Calculated properties

At the PBEsol on r²SCAN+rVV10 geometries level, a shorted metal-ferroelectric-metal structure of Pca2_1 HfO$_2$(001) with Mo(110) as top and bottom electrodes (8 cation planes thick, bcc Mo strained to fit the film, abrupt single-domain model, polarization counted from cubic fluorite, with 1 O added for each outermost cation at its top interface) (remark: not checked against measurements; such voltages were far off in lab checks, mostly with the wrong sign) shows a built-in potential V$_{bi}$ (n-type Schottky barrier at the top electrode minus that at the bottom, at D = 0) of -0.01 V.